CuGaZn6 (P4/mmm) by r2SCAN (remark: elastically unstable) -> elastic stiffness C11 140 GPa, elastic stiffness C12 71.6 GPa, elastic stiffness C13 67.2 GPa, elastic stiffness C33 141 GPa, elastic stiffness C44 -13.9 GPa, elastic stiffness C66 0.4 GPa
niobium oxytrifluoride (NbOF3) (Aem2) by r²SCAN+rVV10 -> elastic stiffness C44 26.9 GPa, elastic stiffness C55 106 GPa, elastic stiffness C66 29.0 GPa
F10Ni3Sr2 (C2/m) by r²SCAN+U -> elastic stiffness C46 6.8 GPa
O25Ta9V (I-4) by r2SCAN -> elastic stiffness C11 316 GPa, elastic stiffness C12 95.7 GPa, elastic stiffness C13 123 GPa, elastic stiffness C33 369 GPa, elastic stiffness C44 55.4 GPa, elastic stiffness C66 135 GPa
La6P2S3Sb (C2/m) by r²SCAN+rVV10 -> elastic stiffness C46 -11.2 GPa
Fe7GaN2 (Fm-3m) by r2SCAN -> elastic stiffness C11 341 GPa, elastic stiffness C12 124 GPa, elastic stiffness C44 52.4 GPa
C3H7O8Yb (P-1) by r²SCAN+rVV10 -> elastic stiffness C44 8.6 GPa, elastic stiffness C55 13.0 GPa, elastic stiffness C66 5.1 GPa, elastic stiffness C14 -7.8 GPa, elastic stiffness C15 -11.5 GPa, elastic stiffness C16 1.1 GPa
Ge5Ir4 (P21/m) by r2SCAN -> elastic stiffness C11 259 GPa, elastic stiffness C12 139 GPa, elastic stiffness C13 122 GPa, elastic stiffness C22 278 GPa, elastic stiffness C23 128 GPa, elastic stiffness C33 344 GPa
C6H9IS3 (P-1) by r²SCAN+rVV10 -> elastic stiffness C45 0.1 GPa, elastic stiffness C46 -2.2 GPa, elastic stiffness C56 -0.6 GPa
Eu2O10P3 (Cm) by r2SCAN -> elastic stiffness C11 148 GPa, elastic stiffness C12 51.8 GPa, elastic stiffness C13 56.3 GPa, elastic stiffness C22 141 GPa, elastic stiffness C23 50.3 GPa, elastic stiffness C33 131 GPa
C6H5NO7PbS (P-1) by r²SCAN+rVV10 -> elastic stiffness C45 -2.4 GPa, elastic stiffness C46 -1.1 GPa, elastic stiffness C56 -1.7 GPa
Ca2Ge2Pt3 (C2/m) by r2SCAN -> elastic stiffness C11 116 GPa, elastic stiffness C12 81.5 GPa, elastic stiffness C13 43.2 GPa, elastic stiffness C22 138 GPa, elastic stiffness C23 75.9 GPa, elastic stiffness C33 191 GPa